Computed values

Formula	Method	Result
SnO2 (110) (P4_2/mnm) deposited on ZnO (10-10) (P6_3mc)	r2SCAN+rVV10	work of separation 1.20 J/m²; shortest distance across 1.91 Å; interface dipole 0.636 eV
Fm-3m TiC(100) on Pnnm Ti2Se(100)	r2SCAN+rVV10	work of separation 2.37 J/m²; shortest distance across 2.05 Å; contact potential 0.714 eV
MoTe2 (0001) (P6_3/mmc) deposited on ZrO2 (111) (Fm-3m), coincidence cell 2	r2SCAN+rVV10	work of separation 0.337 J/m²; shortest distance across 3.22 Å; interface dipole 0.0210 eV
WN (0001) (P-6m2) deposited on Zr5Al3C (0001) (P6_3/mcm), coincidence cell 3	r2SCAN+rVV10	work of separation 4.89 J/m²; shortest distance across 2.57 Å; contact potential 1.20 eV